DFT results

IrMg2Si2 in P4/mbm, neutral Ir interstitial, 40-atom supercell by HSE12s → average DOS within approximately ±0.4 eV of the Fermi level 0.162 states/eV per atom
Ni4Ru in I4/m by AM05 → average DOS within approximately ±0.4 eV of the Fermi level 1.624 states/eV per atom